Simulation summary

## ZnSnP2 (space group P-4m2), +1.6% biaxial strain in the (001) plane
r2SCAN results
cell length a: 4.066 Å
cell parameter along the c axis: 5.542 Å
theoretical density: 4.459 g cm⁻³
average nearest-neighbor distance ⟨d_NN⟩: 2.425 Å
shortest bond length from Sn to its first coordination sphere: 2.537 Å
longest Sn bond length in the first coordination shell: 2.537 Å
measured: unstrained ZnSnP2 (chalcopyrite, I-42d): density = 4.52 g/cm³ (298 K, X-ray)

## Ag₄S₃O₃ (space group P1), at 2.5 GPa
r2SCAN results
cell length a: 3.986 Å
unit cell dimension b: 5.929 Å
cell parameter along the c axis: 7.326 Å
theoretical density: 5.985 g cm⁻³
average nearest-neighbor distance ⟨d_NN⟩: 2.110 Å
shortest bond length from O to its first coordination sphere: 1.989 Å

## CuSb₂ (space group Pnnm)
r2SCAN results
cell length a: 5.279 Å
unit cell dimension b: 6.495 Å
cell parameter along the c axis: 4.047 Å
theoretical density: 7.349 g cm⁻³
average nearest-neighbor distance ⟨d_NN⟩: 2.630 Å
average bond length from Cu to its 6 closest atoms: 2.651 Å

## MgIn2SnAs4 (space group I-42m), at 0.5 GPa
HSE06 results
cell length a: 6.083 Å
cell parameter along the c axis: 12.03 Å
theoretical density: 5.016 g cm⁻³
average nearest-neighbor distance ⟨d_NN⟩: 2.617 Å
shortest bond length from Sn to its first coordination sphere: 2.611 Å
longest Sn bond length in the first coordination shell: 2.611 Å